First-principles data

optB86b-vdW gives PdTa<sub>2</sub> [#139] a formation energy per atom of -0.23 eV atom⁻¹. DFT (PBEsol) predicts that PdSrO<sub>3</sub> [#182] has a K<sub>0</sub> of 98 GPa.